Computed values

Cd₄HgSSe₄ (space group No. 44) by BLYP → calculated band gap 0.43 eV
Au₂Nb₃ (space group No. 139), Ge_Au center, 1 in every 10 substituted by SevenNet-l3i5 (machine-learned potential) → substitution energy 0.08 eV
chalcopyrite CdSiAs2 (space group I-42d) by HSE06 (remark: doubtful: it includes the strain energy of another functional's geometry) → formation energy -0.21 eV per atom [expt.: formation enthalpy = -0.193 eV/atom]
I₂Se₂Zr (space group No. 12), freestanding sheet, 3-layer-thick film by r2SCAN+D3(BJ) → ionization potential 5.96 eV
cinnabar-type cadmium telluride by HSE06 → calculated widest gap near the Fermi level 0.916 eV, calculated gap between filled and empty levels 0.916 eV [expt.: CdTe (cubic, F-43m): band gap = 1.45 eV]
Al₃GaN₆Sc₂ (space group No. 156) by DD-r2SCANH → calculated widest gap near the Fermi level 2.538 eV, calculated gap between filled and empty levels 2.538 eV
PdTe₄Ti (space group No. 164), Ni_Pd center, 1 in every 4 substituted by r2SCAN → density of states within about 0.4 eV of the Fermi level 0.604 states/eV per atom
In2Ga4Te3S3 (space group Cm), sheet, 2 layers by r2SCAN+D3(BJ) → cleavage energy 0.31 J/m²